Calculations on the etch step (*Si)(*SiH)2SiH + H2(g) → (*Si)(*SiH)SiH2 + *SiH2 (H2 breaking the Si-Si chain bond) on Si(110), with one H on each top Si atom (1.25 nm² cell) with rev-vdW-DF2//r2SCAN+rVV10 (remark: r2SCAN+rVV10 missed its lab check on barriers) yield an activation barrier (from the adsorbed state) of 2.83 eV, a transition-state energy (relative to the separated reactants) of 2.79 eV and a reverse barrier of 1.93 eV.

Calculations on the reaction O-H* + TiCl4 → O-TiCl3* + HCl on methylated a-SiO<sub>2</sub> representing SiOCH, with surface densities of 2.8 nm⁻² for Si-CH<sub>3</sub> and 1.4 nm⁻² for OH (1.45 nm² cell) with optB88-vdW//r2SCAN+rVV10 (remark: r2SCAN+rVV10 missed its lab check on barriers; one patch of a glass that a learned potential made; the slab may have a lower form) yield an activation barrier (from the adsorbed state) of 0.55 eV and a transition-state energy (relative to the separated reactants) of -0.10 eV.

Calculations on the reaction SiH3CH3(g) → SiH2CH3* + H* (dissociative adsorption) at two bonded surface atoms (bare Ge and bare Ge) on otherwise hydrogen-covered silicon (110) surface (1.25 nm² cell) with HSE06-D3(BJ)//r2SCAN+rVV10 with a CCSD(T) cluster correction (remark: r2SCAN+rVV10 missed its lab check on barriers) yield an activation barrier (from the adsorbed state) of 0.80 eV, a transition-state energy (relative to the separated reactants) of 0.36 eV, a reverse barrier of 2.25 eV and an overall barrier (largest rise from any state to a later one) of 0.80 eV.

Calculations on the reaction O-H* + SiMe3(NMe2) → O-SiMe3* + HNMe2 (first ligand exchange) on OH/NH-terminated β-Si<sub>3</sub>N<sub>4</sub>(0001) (6.0 OH nm⁻², 6.0 NH nm⁻²) (1.50 nm² cell) with rev-vdW-DF2//r2SCAN+rVV10 (remark: r2SCAN+rVV10 missed its lab check on barriers) yield an activation barrier (from the adsorbed state) of 0.70 eV, a transition-state energy (relative to the separated reactants) of -0.21 eV, a reverse barrier (from the adsorbed products) of 1.53 eV and an overall barrier (largest rise from any state to a later one, desorption included) of 0.90 eV.

With optB88-vdW//r2SCAN+rVV10, we obtain for the reaction Hf(NMe2)4 → C8H23HfN4* + H* (by C-H scission, on the surface's metal atoms; Hf(NMe2)4 = tetrakis(dimethylamido)hafnium) at a full inhibitor layer of acetic acid (bound by AcOH → C2H3O2* + ½ H2; 5.6 per nm²) on bare TiN(100) (1.78 nm² cell) (remark: not checked against measurements; from a constrained structure, not a true saddle; its electronic state is in doubt) an activation barrier (from the adsorbed state) of 3.10 eV.